Simulation summary

formula & method & remark & result \\
\hline
Ir adatom on free-standing 1H-MoS2 monolayer with a MoS_3 vacancy cut from the upper face, one Mo removed with three of its S neighbours & r²SCAN+rVV10 & not checked against measurements; the top is a crossing of two electronic states; leaving the opening costs more & through-layer migration barrier for an atom landing on the upper face, relative to its landing site 0.05 eV; penetration barrier from below, relative to the landing site 0.12 eV \\
one Y atom on suspended single-layer 1H-MoSe2 containing one Mo vacancy & r²SCAN+rVV10 & not checked against measurements; a trap on the path costs more to leave; leaving the opening costs more & trans-sheet penetration energy barrier measured from the as-landed position 0.14 eV \\
single Cr atom on freestanding 1T-PtSe2 monolayer with two Se vacancies at nearest sites on opposite faces & r²SCAN+rVV10 & not checked against measurements; may not be converged; a trap on the path costs more to leave; leaving the opening costs more & trans-sheet penetration energy barrier measured from the as-landed position 0.48 eV \\
one Ni atom on a substrate-free 1H-WS2 single layer with an isolated S vacancy in the upper atomic plane of S & HSE06+rVV10 on r²SCAN+rVV10 geometries & not checked against measurements & through-layer migration barrier for an atom landing on the upper face, relative to its landing site 5.04 eV; penetration barrier from below, relative to the landing site 3.60 eV \\
single Fe atom on freestanding 1T-PtSe2 monolayer with two Se vacancies at nearest sites on opposite faces & rev-vdW-DF2 on r²SCAN+rVV10 geometries & not checked against measurements; leaving the opening costs more & trans-sheet penetration energy barrier measured from the as-landed position 0.64 eV \\
single Pb atom on free-standing graphene with a C monovacancy & r²SCAN+rVV10 & not checked against measurements & trans-sheet penetration energy barrier measured from the as-landed position 5.90 eV \\
one Sb atom on a free-standing h-BN monolayer with a four-atom vacancy (one N atom plus its three nearest neighbors removed) & RPBE on r²SCAN+rVV10 geometries & not checked against measurements; the top is a crossing of two electronic states; assumes that the spin changes freely; leaving the opening costs more & trans-sheet penetration energy barrier measured from the as-landed position 0.17 eV \\
one V atom on free-standing graphene with a four-atom hole (one C and its three neighbours) whose 6 rim atoms each carry one H & r²SCAN+rVV10 & not checked against measurements; may not be converged; leaving the opening costs more & trans-sheet penetration energy barrier measured from the as-landed position 0.43 eV \\
Ir (single atom) / free-standing pristine 1L 1T-PtS2 & r²SCAN+rVV10 & not checked against measurements; a trap on the path costs more to leave & trans-sheet penetration energy barrier measured from the as-landed position 2.09 eV \\
one Ni atom on suspended single-layer 1H-TaS2 with one O substituting for S on the upper side & r²SCAN+rVV10 on rev-vdW-DF2 geometries & not checked against measurements; noisy, as this method makes the sheet falsely magnetic & through-layer migration barrier for an atom landing on the upper face, relative to its landing site 2.17 eV; penetration barrier from below, relative to the landing site 2.66 eV \\
single Zn atom on free-standing graphene with a C monovacancy & rev-vdW-DF2 on r²SCAN+rVV10 geometries & not checked against measurements & trans-sheet penetration energy barrier measured from the as-landed position 1.83 eV \\
Li adatom on a free-standing 1H-MoS2 monolayer with two neighbouring V_S2 column vacancies, top and bottom S missing in each & HSE06+rVV10 on r²SCAN+rVV10 geometries & not checked against measurements & trans-sheet penetration energy barrier measured from the as-landed position 2.19 eV \\
one Pt atom on free-standing graphene with a six-atom hole (one ring) whose 6 rim atoms each carry one H & HSE06+rVV10 on r²SCAN+rVV10 geometries & not checked against measurements & trans-sheet penetration energy barrier measured from the as-landed position 1.27 eV \\
lone Hf atom on free-standing graphene with a N–O alternately co-doped double vacancy (4 rim atoms substituted) & r²SCAN+rVV10 & not checked against measurements; a trap on the path costs more to leave; leaving the opening costs more & trans-sheet penetration energy barrier measured from the as-landed position 2.52 eV \\
Na adatom on a free-standing 1H-WSe2 monolayer with two neighbouring V_Se2 column vacancies, top and bottom Se missing in each & rev-vdW-DF2 on r²SCAN+rVV10 geometries & not checked against measurements; leaving the opening costs more & trans-sheet penetration energy barrier measured from the as-landed position 1.58 eV \\
lone nickel atom on a free-standing one-layer InSe membrane with one missing Se atom in the top face & RPBE on r²SCAN+rVV10 geometries & not checked against measurements; from below, a trap on the path costs more to leave & through-layer migration barrier for an atom landing on the upper face, relative to its landing site 0.91 eV; penetration barrier from below, relative to the landing site 0.52 eV \\
one Li atom on suspended single-layer 1H-MoTe2 with one O substituting for Te on the upper side & RPBE on r²SCAN+rVV10 geometries & not checked against measurements & through-layer migration barrier for an atom landing on the upper face, relative to its landing site 2.64 eV; penetration barrier from below, relative to the landing site 2.05 eV \\
1T-PtSe2 monolayer, free-standing, with one top-side Se point vacancy and one Ga atom & RPBE on r²SCAN+rVV10 geometries & not checked against measurements; may not be converged; from below, a trap on the path costs more to leave; leaving the opening costs more & through-layer migration barrier for an atom landing on the upper face, relative to its landing site 1.33 eV; penetration barrier from below, relative to the landing site 0.51 eV \\
one Ta atom on free-standing pristine monolayer 1T-HfSe2 & HSE06+rVV10 on r²SCAN+rVV10 geometries & not checked against measurements & trans-sheet penetration energy barrier measured from the as-landed position 1.52 eV \\
single Cu atom on freestanding pristine monolayer GaSe & RPBE on r²SCAN+rVV10 geometries & not checked against measurements; a trap on the path costs more to leave & trans-sheet penetration energy barrier measured from the as-landed position 0.55 eV \\
single Na atom on freestanding pristine monolayer GaS & RPBE on r²SCAN+rVV10 geometries & not checked against measurements & trans-sheet penetration energy barrier measured from the as-landed position 2.29 eV \\
one Ti atom on suspended single-layer h-BN with a 21.8° tilt GB made of 5-7 rings, B-B bonded & rev-vdW-DF2 on r²SCAN+rVV10 geometries & not checked against measurements; assumes that the spin changes freely & through-layer migration barrier for an atom landing on the upper face, relative to its landing site 1.93 eV; penetration barrier from below, relative to the landing site 2.03 eV \\
one Re atom on free-standing monolayer 1H-TaS2 with two S vacancies, one in each face and as close as they can be & rev-vdW-DF2 & not checked against measurements & trans-sheet penetration energy barrier measured from the as-landed position 2.36 eV \\
single W atom on free-standing graphene with a C monovacancy & r²SCAN+rVV10 & not checked against measurements; leaving the opening costs more & trans-sheet penetration energy barrier measured from the as-landed position 4.21 eV \\